DFT results

formula, symmetry, functional, remark, energy of mixing from LaC8 and LaB8 in the P6/mmm structure [meV/atom]
hexagonal B₄C₄La, P6̄m2, r2SCAN, doubtful: the cell and its end members may not have kept one structure, -379.8
hexagonal B₇CLa, P6̄m2, r2SCAN, doubtful: the cell and its end members may not have kept one structure, -78.33